Calculated properties

HfFe2 intermetallic (No. 227) | PBEsol | spin polarisation near the Fermi level: -4.52 % | largest spin moment on one atom: 1.719 μB
magnesium manganese fluoride MgMnF4 (No. 65), uniaxial strain ∥ [010]: +2% | RPBE | net moment: 0.83 μB per atom